Pd5CuAg2 (space group I4/mmm) by DFT-r2SCAN -> optical reflectivity R at 450 nm 54 %, optical reflectivity R at 550 nm 61 %, optical reflectivity R at 633 nm 65 %, optical reflectivity R at 650 nm 66 %
SmIr2Si2 (space group P4/nmm, tetragonal) by DFT-r2SCAN -> optical reflectivity R at 450 nm 43 %, optical reflectivity R at 550 nm 49 %, optical reflectivity R at 633 nm 53 %, optical reflectivity R at 650 nm 54 %
Sr3TcN3 (space group R-3, rhombohedral) by DFT-r2SCAN -> optical reflectivity R at 450 nm 25 %, optical reflectivity R at 550 nm 20 %, optical reflectivity R at 633 nm 23 %, optical reflectivity R at 650 nm 25 %
Sc2ZrGa (space group P4/mmm, tetragonal) by DFT-r2SCAN -> optical reflectivity R at 450 nm 49 %, optical reflectivity R at 550 nm 51 %, optical reflectivity R at 633 nm 55 %, optical reflectivity R at 650 nm 55 %
La2Cu3Zn5 (space group Ibam, orthorhombic) by DFT-r2SCAN -> optical reflectivity R at 450 nm 56 %, optical reflectivity R at 550 nm 59 %, optical reflectivity R at 633 nm 65 %, optical reflectivity R at 650 nm 66 %
SrAg2InS4 (space group I-42m) by DFT-r2SCAN -> optical reflectivity R at 450 nm 28 %, optical reflectivity R at 550 nm 22 %, optical reflectivity R at 633 nm 19 %, optical reflectivity R at 650 nm 19 %
YCu4Zn8 (space group I4/mmm, tetragonal) by DFT-r2SCAN -> optical reflectivity R at 450 nm 52 %, optical reflectivity R at 550 nm 64 %, optical reflectivity R at 633 nm 70 %, optical reflectivity R at 650 nm 70 %
Pd12Cu3Sn (space group P4/mmm, tetragonal) by DFT-r2SCAN -> optical reflectivity R at 450 nm 61 %, optical reflectivity R at 550 nm 64 %, optical reflectivity R at 633 nm 67 %, optical reflectivity R at 650 nm 68 %
Zr6AgIn5 (space group Cmmm) by DFT-r2SCAN -> optical reflectivity R at 450 nm 45 %, optical reflectivity R at 550 nm 44 %, optical reflectivity R at 633 nm 46 %, optical reflectivity R at 650 nm 47 %
Y4MgAgZn2 (space group R-3m) by DFT-r2SCAN -> optical reflectivity R at 450 nm 47 %, optical reflectivity R at 550 nm 50 %, optical reflectivity R at 633 nm 50 %, optical reflectivity R at 650 nm 50 %
YRhB4 (space group Pbam, orthorhombic) by DFT-r2SCAN -> optical reflectivity R at 450 nm 43 %, optical reflectivity R at 550 nm 41 %, optical reflectivity R at 633 nm 43 %, optical reflectivity R at 650 nm 43 %
Sc4Pd3Al (space group P4/mmm) by DFT-r2SCAN -> optical reflectivity R at 450 nm 34 %, optical reflectivity R at 550 nm 46 %, optical reflectivity R at 633 nm 54 %, optical reflectivity R at 650 nm 55 %